Simulation summary

* SiO<sub>2</sub>(101) (α-cristobalite) with OCH<sub>3</sub> at 4.9 per nm², one impact of a neutral 50 eV Ar atom, incident along the normal, on a line that passes 2.00 Å from H 1.9 Å above the top and 1.51 Å from H 0.6 Å above the top, slab at 0 K: r2SCAN molecular dynamics (remark: one trajectory, not a mean) maximum C recoil energy in the slab 0.50 eV, maximum H recoil energy in the slab 4.40 eV
* monoclinic hafnium oxide, complex of a substitutional lanthanum impurity at the hafnium site and the lithium interstitial, charge +2, spin 1, about C1 symmetry, nucleus: La with 7 O at 2.29 to 2.44 Å, part of the defect, 2.38 Å from the atom with the most spin: DD-PBE0 on HSE06 geometries integrated spin magnetization in the atom's Voronoi volume 0.038 electrons